Computed values

ωB97M-V/SMD//B3LYP-D4 predicts that the breaking of the Hf-O bond in a cluster model of HfO2, HfF3-OHf(OH)3, on reaction with HF in the aqueous phase (3 further explicit waters, etchant at 1 mol/L, a path on which the metal first binds the new group) (remark: this method missed its lab check; includes the metal's uptake of water; the metal may hold too few waters; forms with a further bridge, which can be much lower, were left out) has an electronic complexation energy (reactant complex minus separated reactants) of -179.5 kJ/mol, an electronic energy ΔE of transition state 1 (hydrogen transfer and Hf–F bond formation) referenced to the free reactants of -150.0 kJ/mol, an electronic energy, with respect to the isolated reactants, of the intermediate with the bond unbroken and a new group other than H2O bound to the metal centre of -249.2 kJ/mol, a ΔE_elec of the Hf–O bond-breaking transition state TS2 vs. separated reactants of -181.6 kJ/mol and an electronic energy of the post-reactive complex measured from the reactants at infinite separation of -202.0 kJ/mol.